Simulation summary

Tb3CuGa3 [C2/m]
functional: r²SCAN
bulk modulus: 77 GPa

ScB3O6 [C2]
functional: HSE06
formation energy: -2.8 eV per atom

orthorhombic Zn3Sr2O5 [Immm, No. 71], (010) surface
functional: r²SCAN
ionisation energy: 4.4 eV

tetragonal Hg2GeTe4 [I-4, No. 82], (100) surface
functional: r2SCAN+D4
surface energy: 0.3 J m⁻²

trigonal AlGaAu2O4 [P-3m1, No. 164]
functional: Boltzmann equation in r2SCAN
ratio of coherence conductivity κc to total lattice thermal conductivity κL at 300 K (BTE with the r2SCAN functional): 1.00 %
ratio of κL in the most conductive direction to that in the least conductive at 300 K (Boltzmann transport, r²SCAN): 1.05
lattice thermal conductivity along the least conductive direction at 300 K (BTE, r2SCAN): 25.86 W m⁻¹ K⁻¹
average relative linewidth ⟨Γ/ω⟩ at 300 K from the r2SCAN phonon Boltzmann equation: 1.10 %
avg. lattice thermal conductivity (LTC) at 300 K with the r2SCAN meta-GGA: 26.3 W m⁻¹ K⁻¹

orthorhombic GaCd2AgS4 [Pmn21, No. 31]
functional: r²SCAN
hydrostatic piezoelectric strain constant: 0.9 pC/N
minimum principal piezoelectric strain coefficient for a field along the polar axis: -4.6 pC/N
maximum shear piezoelectric coefficient: 12.2 pC/N
maximum thickness-shear electromechanical coupling coefficient k²: 4.1 %

orthorhombic InLiS2 [Pna21, No. 33]
functional: Boltzmann equation in r2SCAN
ratio of coherence conductivity κc to total lattice thermal conductivity κL at 300 K (BTE with the r2SCAN functional): 1.54 %
ratio of κL in the most conductive direction to that in the least conductive at 300 K (Boltzmann transport, r²SCAN): 1.22
lattice thermal conductivity along the least conductive direction at 300 K (BTE, r2SCAN): 5.95 W m⁻¹ K⁻¹
average relative linewidth ⟨Γ/ω⟩ at 300 K from the r2SCAN phonon Boltzmann equation: 1.19 %
avg. lattice thermal conductivity (LTC) at 300 K with the r2SCAN meta-GGA: 6.43 W m⁻¹ K⁻¹
experiment: thermal conductivity = 0.076 W/(cm K)

cubic Al2Sc6N [Fm-3m, No. 225]
functional: PBEsol
D_calc: 3.31 g/cc
energy above the convex hull of competing phases: 33 meV per atom
N(EF): 0.90 per eV per atom

SrYGa3O7 [Cmm2]
functional: r2SCAN+rVV10
formation energy: -2.7 eV per atom

orthorhombic HfY2N3 [Immm, No. 71]
functional: r²SCAN
formation energy: -2.0 eV per atom

tetragonal ZnLaPO [P4/nmm, No. 129]
functional: r²SCAN
D_calc: 5.75 g/cc
energy above the convex hull of competing phases: -111 meV per atom
cohesive energy per atom: 5.00 eV per atom

orthorhombic BiCd2O6As [Cmc21, No. 36]
functional: r²SCAN
average volume per atom: 14 Å^3/atom

orthorhombic Zn2CaO3 [Immm, No. 71]
functional: HSE06
formation energy: -1.9 eV per atom

tetragonal Mg3AsN [I4/mcm, No. 140], NM calculation
functional: r2SCAN+rVV10
D_calc: 3.63 g/cc
cohesive energy per atom: 3.58 eV per atom

hexagonal ZnSe, start: r²SCAN
functional: G₀W₀@r2SCAN
smallest direct quasiparticle gap from G0W0 on top of r2SCAN: 2.70 eV
ΔEg (direct minus fundamental, G0W0 from r²SCAN): 0.00 eV
experiment: band gap = 2.8 eV (wurtzite, 0 K, direct)

MgCdO2 [R-3m]
functional: an optimally tuned hybrid with spin-orbit coupling
theoretical energy band gap: 3.6 eV

AuZn3 [Pm-3n]
functional: r²SCAN
formation energy: -0.2 eV per atom
experiment: formation enthalpy = -93.8 kJ/mol (298 K)

rhombohedral In7Te10 [R32, No. 155], temperature: 300, grain: 50
functional: Boltzmann equation in PET-OMat, on a structure that the potential relaxed and DFT didn't
wave-like tunneling fraction of κL at 300 K from the Boltzmann transport equation with a machine learning potential: 11.00 %
four-phonon scattering fraction for heat-carrying phonons at 300 K (BTE, MLIP): 15.0 %
phonon MFP at 50% of cumulative κL at 300 K from the Boltzmann transport equation with an MLIP: 74.8 nm
lattice thermal conductivity along the a axis at 300 K from the Boltzmann transport equation with a machine learning interatomic potential: 0.50 W m⁻¹ K⁻¹
MLIP-based phonon thermal conductivity in the b direction at 300 K from Boltzmann transport theory: 0.50 W m⁻¹ K⁻¹
c-axis phonon thermal conductivity κph at T = 300 K (Boltzmann transport equation, MLFF): 0.91 W m⁻¹ K⁻¹

zincblende CdS [F-43m, No. 216]
functional: r2SCANh
static k value: 9
experiment: CdS (P63mc): static permittivity = 9.02 (300 K, for shear acoustic mode)

orthorhombic CdNdCsTe3 [Cmcm, No. 63], temperature: 300, mass of: Cd, mass: 65.4
functional: Boltzmann equation in r2SCAN+rVV10, with Cd's mass set to 65.4
orientation-averaged phonon thermal conductivity at 300 K from the Boltzmann transport equation using r²SCAN and a modified mass for one element: 0.94 W m⁻¹ K⁻¹
phonon thermal conductivity κph in the highest-κ direction at 300 K, from the Boltzmann equation with r2SCAN and a modified mass for one element: 1.51 W m⁻¹ K⁻¹
lattice thermal conductivity along the least conductive direction at 300 K (BTE, r2SCAN, one element's atomic mass modified): 0.39 W m⁻¹ K⁻¹
ratio of κph along the most conductive direction to that along the least conductive at 300 K with one element assigned a different mass (Boltzmann transport, r²SCAN meta-GGA): 3.84
direction-averaged κL at 300 K without isotope scattering (r2SCAN phonon BTE, modified atomic mass for one element): 0.95 W m⁻¹ K⁻¹
r²SCAN BTE mode-averaged phonon linewidth normalized by frequency at 300 K with mass substitution on one element: 2.40 %

β-Li3PO4 [Pmn21], (010) surface
functional: r2SCAN+rVV10
surface energy: 0.7 J m⁻²

monoclinic Ga3LaCaS7 [P21, No. 4], element: S, site: S3
functional: BSE on r2SCAN
E_CBM − E_peak for the first S K-edge XANES peak (BSE): 0.2 eV
linear dichroism in S K-edge XAS: 0.15 Mb

cubic TiCo2Si [Fm-3m, No. 225]
functional: r2SCAN, for the best-conducting or the mean polarisation
remark: above a zero of ε1 at 0.62 eV that is too damped to count
lowest plasmon energy ħω_p (highest-conductivity or averaged polarization): 20.33 eV

hexagonal RhTc [P-6m2, No. 187]
functional: r²SCAN
D_calc: 12.04 g/cc
energy above the convex hull of competing phases: 73 meV per atom
cohesive energy per atom: 5.98 eV per atom
N(EF): 0.86 per eV per atom

HgThV2O8 [I-4m2]
functional: r²SCAN
theoretical energy band gap: 3.0 eV

monoclinic SrKN4 [C2/m, No. 12], start: PBEsol
functional: G₀W₀@PBEsol
quasiparticle renormalization factor Z at EF from G₀W₀ on top of PBEsol: 0.533
G0W0/PBEsol relative band narrowing at EF: 10 %
G0W0 occupied bandwidth (PBEsol starting point): 1.68 eV

antiperovskite InLa3O [Pm-3m, No. 221]
functional: r²SCAN
bulk modulus: 70 GPa

tetragonal SnBa4Sb [I41/amd, No. 141]
functional: r²SCAN
formation energy: -0.9 eV per atom

Mg3Rh3Sn [R-3m]
functional: Meep, on r2SCAN
extinction ratio of the wire-grid polariser at a wavelength of 193 nm: 14.2 dB
wire-grid transmittance T at λ = 193 nm: 25 %

Ba4Hf3O10 [I4/mmm], wavelength: 355, thickness: 2000, diameter: 50, bias: 3, gap: HSE06, bands: hse06
functional: a photodiode's simulation (drift-diffusion, with HSE06's gap and carriers and r2SCAN's spectrum)
remark: for evenly absorbed light, since the calculation absorbs none
photodiode f_3dB: 0.68 GHz
saturation photocurrent density: 450.0 A/cm²

monoclinic BiTl3Au [C2/m, No. 12]
functional: r²SCAN
formation energy: 0.0 eV per atom

orthorhombic Al4FeY [Pmma, No. 51]
functional: r²SCAN
average volume per atom: 17 Å^3/atom